crystal; space group; case; method; remark; surface energy [J/m²]
monoclinic LiVO3; C2/c; (110) surface; DFT-r2SCAN; -; 0.34
Hf3PSe3 (110) surface; I4_132; -; r2SCAN+rVV10; -; 0.96
Bi4S3Se3 (001) surface; Pmc2_1; -; r2SCAN+rVV10; -; 0.29
AlCa2P3Pt7 (118) surface; I-4m2; -; DFT-r2SCAN; -; 1.25
YAlC; Cmcm; (101) surface; r2SCAN+D4; -; 1.07
HoO3Rh perovskite (301) surface; -; -; DFT-r2SCAN; may be polar; 2.01
Au6Ca (101) surface; C2/c; -; DFT-r2SCAN; -; 0.90
B2Fe2O5 (10-1) surface; P-1; -; r2SCAN+U; -; 0.58
AgSe2Y (010) surface; P2_12_12_1; -; DFT-r2SCAN; -; 0.54
L10 AgPd (100) surface; -; -; DFT-r2SCAN; -; 1.39
Si3Yb (301) surface; I4/mmm; -; DFT-r2SCAN; -; 1.07
B36RhSc8Ti9 (01-12) surface; R-3m; -; DFT-r2SCAN; -; 2.76
MgOSc2 (10-17) surface; R-3m; -; DFT-r2SCAN; -; 1.20
GaIr3La6 (011) surface; Amm2; -; DFT-r2SCAN; -; 0.76
AlLa3 (110) surface; Pm-3m; -; DFT-r2SCAN; -; 0.95
BiNaTe2 (0001) surface; R-3m; -; r2SCAN+rVV10; -; 0.44
Ga2GeSe (001) surface; P-4m2; -; r2SCAN+rVV10; -; 0.92
GeSe4Zn2 (100) surface; I-42m; -; DFT-r2SCAN; -; 0.38
CaO12Sr3Ti4 (001) surface; P4/mmm; -; DFT-r2SCAN; -; 1.21
Al5La9S21 (10-12) surface; P6_3; -; DFT-r2SCAN; -; 0.75
B4Ta2V (015) surface; Immm; -; DFT-r2SCAN; -; 2.89
CsCu3S2 (20-1) surface; C2/m; -; DFT-r2SCAN; -; 0.32
CdSe2Zn (100) surface; I-42d; -; DFT-r2SCAN; -; 0.52
HfZr (10-12) surface; P-6m2; -; DFT-r2SCAN; -; 1.99